Calculated properties

1. trigonal V₂S₃Te [P3m1], S_Te×, 24-atom cell: PBE+D3(BJ) avg. 1NN radial relaxation around the defect (+ outward, − inward) -0.051 angstrom, largest atomic shift in the host crystal 0.074 angstrom
2. orthorhombic RuIrPtNiAl₄ [Pmmm]: PBEsol B0 212 GPa
3. monoclinic Si₃C [C2/m], B_C, 25% B: revPBE density of states within about 0.4 eV of the Fermi energy 0.113 states/eV per atom
4. Ga3Al2As4Sb [Cm]: PBEsol unit cell dimension a 7.080 angstrom, unit cell dimension b 4.091 angstrom, c-axis lattice parameter 16.89 angstrom
5. orthorhombic Pb₄SnSeTeS₃ [Imm2]: PBE (remark: doubtful: the cell and its end members may not have kept one structure) mixing enthalpy with respect to Imm2 Pb₄SnSeTe₄ and Imm2 Pb₄SnSeS₄ 24.94 meV per atom
6. Li2SnF6 [P-31m], (10-10) surface, 8.7 Å film: PBE E_vac − E_CBM 3.61 eV
7. tetragonal Hf₂SnSiO₈ [I-4m2]: SCAN (remark: doubtful: it includes the strain energy of another functional's geometry) mixing enthalpy with respect to I41/amd HfSiO₄ and I41/amd HfSnO₄ 35.32 meV per atom
8. monoclinic Ni₃Sn₂Sb₂ [C2/m]: PBE shortest nearest-neighbor distance 2.562 angstrom